With HISS, we obtain for trigonal Na₂SnF₆ (sodium hexafluorostannate) (P-31m) a computed width of the largest electronic gap close to E_F of 9.173 eV and a computed HOMO-LUMO gap of 9.173 eV.